Simulation summary

PBEsol+SOC predicts that cubic HfV$_3$ in Fm$\bar{3}$m (remark: doubtful: it includes the strain energy of another functional's geometry) has an alloy formation energy referenced to the Im$\bar{3}$m phases of vanadium and hafnium of 126.4 meV per atom.